Simulation summary

compound; space group; case; method; remark; result
FePd2Ni; P2/m, #10; -; WC; -; "density of states within about 0.2 eV of the Fermi level 0.974 states/eV per atom; mean Fermi velocity 3.038 10⁵ m/s; spin polarisation near the Fermi level -69.65 %; largest spin moment on one atom 3.084 μB"
NbO; P4/nmm, #129; on the lattice of VO; PBEsol; -; "density of states within about 0.2 eV of the Fermi level 0.377 states/eV per atom; mean Fermi velocity 6.542 10⁵ m/s"
AgAu2In; Cmc2_1, #36; -; PBEsol; -; "density 14.07 g/cm³; mean distance to the nearest neighbour 2.807 Å; lattice constant a 2.961 Å; lattice constant b 10.63 Å; lattice constant c 9.248 Å; mean distance from the In site to its 13 nearest neighbours 3.016 Å"
LuInCl6; C2, #5; -; HSE06+D3; -; "density 3.597 g/cm³; mean distance to the nearest neighbour 2.540 Å"
scheelite-type GdAsO4; -; on the lattice of GdTaO4; r²SCAN; -; largest spin moment on one atom 6.955 μB
Y2C; R-3m, #166; -; PBEsol; -; elastic Debye temperature 284.6 K
C10H10Cl4N2Pt; C2/m, #12; at 3 GPa; LDA; doubtful; hole mass (harmonic mean over directions) 3.556 m_e
CoAgAl5; R3m, #160; on the lattice of CoCuAl5; r²SCAN; -; "mean distance to the nearest neighbour 2.584 Å; mean distance from the Ag site to its 12 nearest neighbours 2.760 Å"
YTaN2O; Ima2, #46; -; PBEsol; -; "density 8.530 g/cm³; mean distance to the nearest neighbour 2.072 Å; lattice constant a 7.769 Å; lattice constant b 5.582 Å; lattice constant c 5.635 Å; shortest distance from Ta to another atom 2.006 Å"
W2Mo2P5As3; Cm; at 3 GPa; r²SCAN; -; density of states within about 0.4 eV of the Fermi level 0.188 states/eV per atom
RuCuZn2; Pm-3m, #221; -; r²SCAN; -; volume 13.0 Å³ per atom
AgNCO; P2_1/m, #11; -; HSE06+D3; -; mean electron effective mass 1.66 electron masses